Calculated properties

Compound	Space group	Case	experiment	Theory	Remark	Result
MoMnN	Fdd2	-	-	PBE	-	density of states within about 0.4 eV of the Fermi energy 0.737 states/eV per atom; spin polarization P close to the Fermi level 23.24 %; maximum site-projected spin moment 2.317 μ_B; total energy with respect to the I-4m2-ordered phase 34.26 meV per atom
orthorhombic Ba<sub>2</sub>LaCu<sub>3</sub>O<sub>7</sub>	-	+1% biaxial strain in the (001) plane	-	WC	-	density of states within about 0.4 eV of the Fermi energy 0.514 states/eV per atom
Co<sub>3</sub>S<sub>4</sub>	Fd-3m	-	-	LDA	-	density of states within about 0.4 eV of the Fermi energy 0.578 states/eV per atom
La3TiAl2O9	Cmmm	-	-	PBEsol	-	density of states within about 0.4 eV of the Fermi energy 0.258 states/eV per atom; spin polarization P close to the Fermi level 32.06 %
TiCoSi	Pnma	-1.5% uniaxial strain along [010]	-	LDA	doubtful: the average over energy may be far from the value at the Fermi level itself, and can even change the other way	density of states within about 0.4 eV of the Fermi energy 0.749 states/eV per atom
CsW3O9	P6/mmm	+1% uniaxial strain along [0001]	-	LDA	-	density of states within about 0.4 eV of the Fermi energy 0.122 states/eV per atom
Ta3Nb5N8	P3m1	-1.6% biaxial strain in the (0001) plane	-	PBE	-	density of states within about 0.4 eV of the Fermi energy 0.096 states/eV per atom
CuV2Se4	Fd-3m	-	-	WC	-	density of states within about 0.4 eV of the Fermi energy 0.770 states/eV per atom; spin polarization P close to the Fermi level 84.53 %; maximum site-projected spin moment 1.494 μ_B
RuCoPd<sub>2</sub>Si<sub>8</sub>	P2/m	-	-	LDA	-	density of states within about 0.4 eV of the Fermi energy 0.265 states/eV per atom
NaYIr<sub>5</sub>Ag<sub>5</sub>	Cmm2	-	-	r²SCAN+SOC	-	density of states within about 0.4 eV of the Fermi energy 0.582 states/eV per atom
Ni<sub>3</sub>N<sub>4</sub>	Fd-3m	-	-	PBEsol	-	density of states within about 0.4 eV of the Fermi energy 0.554 states/eV per atom; G<sub>VRH</sub> 75.92 GPa; polycrystalline Young's modulus (Hill) 208.3 GPa; stiffness matrix element C11 344.4 GPa; stiffness matrix element C12 233.8 GPa; stiffness matrix element C44 93.88 GPa
MoNbN<sub>2</sub>	P3m1	at 10 GPa	-	PBEsol	-	density of states within about 0.4 eV of the Fermi energy 0.404 states/eV per atom
TaW2O8	Cmmm	-	-	PBE	-	density of states within about 0.4 eV of the Fermi energy 0.143 states/eV per atom
Ti<sub>3</sub>W<sub>3</sub>Al<sub>2</sub>C<sub>4</sub>	P-3m1	-	-	optB88-vdW	-	density of states within about 0.4 eV of the Fermi energy 0.358 states/eV per atom
Ti<sub>5</sub>MoN<sub>6</sub>	C2/m	-1.2% uniaxial strain along [001]	-	WC	-	density of states within about 0.4 eV of the Fermi energy 0.442 states/eV per atom
MnPd<sub>2</sub>	Pnma	+2% biaxial strain in the (001) plane, other dimensions held	unstrained MnPd2 (orthorhombic, Pnma): ordered moment = 4 μB (powder, for Mn, sample with 32 at% Mn, neutron diffraction)	PBEsol	-	density of states within about 0.4 eV of the Fermi energy 0.530 states/eV per atom; maximum site-projected spin moment 3.827 μ_B; E<sub>strain</sub> 12.73 meV per atom; half-trace of the in-plane stress tensor (compression negative) 6.842 GPa
CaCdCoAs<sub>2</sub>	I-4m2	-	-	PBEsol	-	density of states within about 0.4 eV of the Fermi energy 0.831 states/eV per atom; maximum site-projected spin moment 1.338 μ_B
La<sub>4</sub>Pd<sub>3</sub>O<sub>10</sub>	I4/mmm	on the lattice of La4Ni3O10	-	PBE	-	density of states within about 0.4 eV of the Fermi energy 0.140 states/eV per atom
PdNi<sub>7</sub>Ge<sub>4</sub>Si<sub>4</sub>	Pm	+1.6% uniaxial strain along [001]	-	PBEsol	-	density of states within about 0.4 eV of the Fermi energy 0.307 states/eV per atom; E<sub>strain</sub> 0.988 meV per atom; σ (uniaxial, tension positive) 1.714 GPa
ordered In<sub>0.5</sub>Ga<sub>0.5</sub>Sb	C222	+1.5% shear strain between [010] and [100]	-	PBEsol	-	density of states within about 0.4 eV of the Fermi energy 0.408 states/eV per atom; E<sub>strain</sub> 0.374 meV per atom; shearing stress 0.328 GPa
W2GeSi3	C2/m	+1.5% uniaxial strain along [100]	-	RPBE	-	density of states within about 0.4 eV of the Fermi energy 0.172 states/eV per atom
WTi3O8	C222	-	-	PW91	doubtful: the average over energy may be far from the value at the Fermi level itself, and can even change the other way	density of states within about 0.4 eV of the Fermi energy 0.480 states/eV per atom; spin polarization P close to the Fermi level 47.16 %
NbTi<sub>3</sub>O<sub>8</sub>	C222	-	-	PBEsol	doubtful	density of states within about 0.4 eV of the Fermi energy 0.355 states/eV per atom; spin polarization P close to the Fermi level 6.15 %
NbW2MoS8	P3m1	+1.6% biaxial strain in the (0001) plane	-	PBEsol	doubtful	density of states within about 0.4 eV of the Fermi energy 0.185 states/eV per atom
VTa<sub>2</sub>NbSe<sub>8</sub>	Pmmm	-	-	PBE+U	-	density of states within about 0.4 eV of the Fermi energy 0.452 states/eV per atom; spin polarization P close to the Fermi level 15.28 %; maximum site-projected spin moment 1.985 μ_B
TaRuCN	P-6	-	-	vdW-DF2	-	density of states within about 0.4 eV of the Fermi energy 0.594 states/eV per atom
Cu3S2Se	P-6m2	+2.4% uniaxial strain along [0001]	-	LDA	-	density of states within about 0.4 eV of the Fermi energy 0.300 states/eV per atom; E<sub>strain</sub> 4.692 meV per atom; σ (uniaxial, tension positive) 3.640 GPa
Zr<sub>5</sub>Ge<sub>3</sub>	P6<sub>3</sub>/mcm	+3% uniaxial strain along [0001], other dimensions held	-	WC	-	density of states within about 0.4 eV of the Fermi energy 0.570 states/eV per atom
AlB7As8	Imm2	-	-	SCAN	doubtful	density of states within about 0.4 eV of the Fermi energy 0.047 states/eV per atom
InBNP	Amm2	-	-	LDA	-	density of states within about 0.4 eV of the Fermi energy 0.229 states/eV per atom
Li<sub>3</sub>CoF<sub>6</sub>	R-3	-	-	revPBE	doubtful	density of states within about 0.4 eV of the Fermi energy 0.433 states/eV per atom; spin polarization P close to the Fermi level -75.35 %
Nb<sub>3</sub>Al<sub>3</sub>C<sub>5</sub>	P6<sub>3</sub>/mmc	-	-	PBEsol	-	density of states within about 0.4 eV of the Fermi energy 0.297 states/eV per atom; G<sub>VRH</sub> 153.8 GPa; polycrystalline Young's modulus (Hill) 378.1 GPa; stiffness matrix element C11 438.9 GPa; stiffness matrix element C12 142.6 GPa; stiffness matrix element C13 148.2 GPa